Calculated properties

amorphous Ta2O5 with 4.7 OH per nm², surface O atom (bonded to Ta, and to Al of the adsorbate; 1.2 Å below the adsorbate-free surface's top heavy atom) beside the adsorbed product of the step O-H* + AlEt3 → O-AlEt2* + C2H6, coverage 0.79 per nm² / r2SCAN+rVV10 (remark: one small patch, and a learned potential made the glass; the surface is metastable, as it has a lower form; the product may have lower forms) / length of the O–Ta bond: 1.84 Å / surface–adsorbate O–Al bond length: 1.80 Å